{"formula": "SF4 on fluorinated m-HfO2(-111), surface F density 18.3 × 10¹⁴ cm⁻²", "case": "undissociated, 0.76 molecules/nm²", "xc": "HSE06-D3//r²SCAN+rVV10", "remark": "not checked against measurements; partly dissociated, with a bond stretched by over 18%; the surface is metastable, as it has a lower form; at best metastable, as a reacted form is lower in r2SCAN+rVV10; a bond of the surface opens", "adsorption energy (negative if bound) [eV]": -0.88}
{"formula": "CH4 adsorbed on Si(111), with one H on each top Si atom", "case": "coverage 0.87 per nm², intact", "xc": "RPBE-D3//r²SCAN+rVV10", "remark": "not checked against measurements", "adsorption energy (negative if bound) [eV]": -0.10}